First-principles data

At the DFT (PBEsol) level, a neutral carbon vacancy (site 2 of 6) in trigonal HfSiC2 (space group P3m1) (36 atoms per supercell, pure elements as reference) shows an E_f of 1.94 eV.

At the DFT-LDA level, neutral antisite scandium on the cadmium sublattice in cubic Sc2CdO4 (space group Fd-3m) (28 atoms per supercell, pure elements as reference) (remark: doubtful: it includes the strain energy of another functional's geometry) shows an E_f of -3.95 eV.

According to MACE-MPA-0 (machine-learned potential), neutral antisite arsenic on the nitrogen sublattice in rhombohedral AlGaNAs (space group R3m) (28 atoms per supercell, pure elements as reference) has an E_f of 0.50 eV.

According to optB88-vdW, a neutral nitrogen vacancy in InN (36-atom host supercell, In-rich regime) (remark: doubtful: it includes the strain energy of another functional's geometry) has an E_f of 1.43 eV.

At the PET-OMat-S (machine-learned potential) level, a neutral nitrogen vacancy (site 6 of 6) in monoclinic AlB5N6 (space group Cm) (36 atoms per supercell, pure elements as reference) (remark: doubtful: it includes the strain energy of another functional's geometry) shows an E_f of 5.80 eV.

At the DFT (PBE) level, a neutral Ti vacancy in ZrTiN2 (space group R-3m) (28-atom cell, from the pure elements) shows an E_f of 2.89 eV.

According to r2SCAN+D4, a neutral sulfur vacancy in hexagonal GaInSSe (space group P-6m2) (32 atoms per supercell, pure elements as reference) (remark: doubtful: it includes the strain energy of another functional's geometry) has an E_f of 2.57 eV.

According to revTPSS, a neutral arsenic vacancy in tetragonal Al3As2Sb (space group I-4m2) (54 atoms per supercell, pure elements as reference) (remark: doubtful: it includes the strain energy of another functional's geometry) has an E_f of 3.86 eV.

According to r2SCAN meta-GGA, a neutral indium vacancy (site 2 of 3) in trigonal InScN2 (space group P3m1) (36 atoms per supercell, pure elements as reference) has an E_f of 5.52 eV.

At the MACE-MPA-0+D3(BJ) (machine-learned potential) level, a neutral oxygen vacancy (next to 1 Ge) in tetragonal Sn2GeSiO8 (space group I-4) (24 atoms per supercell, pure elements as reference) shows an E_f of 3.82 eV.

According to PET-OMAD-S (machine-learned potential), a neutral Mo vacancy (site 1 of 2) in Mo3SnS8 (space group P-6m2) (36-atom cell, from the pure elements) (remark: doubtful: it includes the strain energy of another functional's geometry) has an E_f of 6.23 eV.

At the DFT-LDA level, the neutral germanium self-interstitial in orthorhombic SiGe (space group Pmna) (biaxially strained by -3% in the (001) plane, supercell of 32 atoms, germanium-rich) (remark: doubtful: it includes the strain energy of another functional's geometry) shows an E_f of 3.26 eV.